gaseous TeF2 was studied in PBE0-D3(BJ), where its permanent dipole moment equals 2.65 D, its HOMO energy, E_HOMO equals -6.72 eV, its calculated HOMO-LUMO energy gap equals 3.94 eV, its zero-point correction equals 9.0 kJ/mol, its standard molar entropy at 298 K equals 281 J/(mol K) and its harmonic wavenumber of the most intense infrared absorption equals 638 cm-1.
Within PBE0-D3(BJ), gaseous In(iPr-amd) (iPr-amd: N,N'-diisopropylacetamidinato) is found to have a permanent dipole moment of 2.11 D, a HOMO energy, E_HOMO of -5.58 eV, a calculated HOMO-LUMO energy gap of 4.43 eV, a zero-point correction of 637.8 kJ/mol, a standard molar entropy at 298 K of 511 J/(mol K) and a harmonic wavenumber of the most intense infrared absorption of 1564 cm-1.